HISS gives a Ca1 Ni1 P2 Pd1(100) slab [I-4m2] (film thickness 8.0 Å) (remark: doubtful: it includes the strain energy of another functional's geometry) a surface energy of 1.1 J/m2.